First-principles data

## Si0.5Ge0.5(100)-(2×1) with the dangling bond of every dimer atom saturated by one Cl, surface Si atom (bonded to Cl and 2 Ge, and to Cl of the adsorbate; 1.1 Å below the adsorbate-free surface's top heavy atom) beside reacted Cl2 (split into 2 × Cl (on Si)), θ = 0.82 nm⁻²
r²SCAN+rVV10 results
remark: one random arrangement of the alloy; other products may be lower
Si–Cl bond length: 2.05 Å
smallest bond length d(Si–Ge): 2.39 Å
longest Si-Ge bond distance: 2.57 Å
d(Si–Cl_ads): 2.06 Å